Calculated properties

body-centered cubic V | DFT (PBEsol) | average DOS within approximately ±0.2 eV of the Fermi level: 1.732 states/eV per atom | average Fermi velocity: 4.037 10⁵ m/s